Calculated properties

[vdW-DF3-opt2] Nb2TiWC4 [P3m1]: average volume per atom = 12.6 A^3/atom
[PET-OMat-S (machine-learned potential)] Mn2Fe4CoNi5 [Pmm2]: average volume per atom = 11.1 A^3/atom
[r²SCAN] CHfNbZn [P2/m]: average volume per atom = 15.2 A^3/atom
[r²SCAN] VFe5S8 [Pm], -2.4% biaxial strain in the (001) plane: average volume per atom = 15.1 A^3/atom